Calculations on MgPd3H (Pm-3m) (element: H) with r2SCAN yield an energy above rivals once emptied of H of 8 meV per atom.
Calculations on MgRh<sub>7</sub>H<sub>2</sub> (P4/mmm) (element: H) with PBE yield an energy above rivals once emptied of H of 24 meV per atom.